We ran HSE06 hybrid DFT on ordered Ca2Si0.5Ge0.5O4 [F222, No. 22] and found that its formation energy from the elements is -2.88 eV per atom.
We ran PET-MAD-S 1.6+D3(BJ) (machine-learned potential) on C2HgN2Se2 [P2_1/c, No. 14] and found that its formation energy from the elements is 0.33 eV per atom.
When PtPdSi2 [Pmn2_1, No. 31] is calculated with HSE06 hybrid DFT (remark: doubtful: it includes the strain energy of another functional's geometry), the formation energy from the elements is -0.73 eV per atom.
We ran r2SCAN-L on Al4Ni2ScCa [Amm2, No. 38] (remark: doubtful: it includes the strain energy of another functional's geometry) and found that its formation energy from the elements is -0.56 eV per atom.
We ran PET-OMat-S+D3(BJ) (machine-learned potential) on ordered SiSe0.5S1.5 [P-3m1, No. 164] and found that its formation energy from the elements is -0.62 eV per atom.
When TiRuRh2 [P4/mmm] is calculated with r2SCAN meta-GGA, the formation energy from the elements is -0.51 eV per atom.
We ran DFT (PBEsol) on Ba2OTe [P4/nmm, No. 129] and found that its formation energy from the elements is -2.25 eV per atom.
When Cd3ZnSe4 [Amm2] is calculated with WC, the formation energy from the elements is -0.51 eV per atom.
When TlRb2CsCl4 [I4/mmm, No. 139] is calculated with r2SCAN+D3(BJ)-ATM, the formation energy from the elements is -2.01 eV per atom.
We ran DFT (PBEsol) on In3GaAl2N6 [P3m1] and found that its formation energy from the elements is -0.48 eV per atom.
When ordered Ge0.5Sn0.5O2 [Cc, No. 9] is calculated with HSE06 hybrid DFT (remark: doubtful: it includes the strain energy of another functional's geometry), the formation energy from the elements is -1.49 eV per atom.
When Pt3PdIr4 [I4/mmm, No. 139] is calculated with DFT-LDA (remark: doubtful: it includes the strain energy of another functional's geometry), the formation energy from the elements is 0.12 eV per atom.
When PdPtRuTa [Pmmm, No. 47] is calculated with TM, the formation energy from the elements is -0.47 eV per atom.
When AuK3I2 [I4/mmm, No. 139] is calculated with r2SCAN+D3(BJ), the formation energy from the elements is -1.32 eV per atom.
When Mg2STe [R3m] is calculated with r2SCAN meta-GGA, the formation energy from the elements is -1.30 eV per atom.
When InZr3B4 [Pmmm, No. 47] is calculated with r2SCAN+SOC, the formation energy from the elements is -0.81 eV per atom.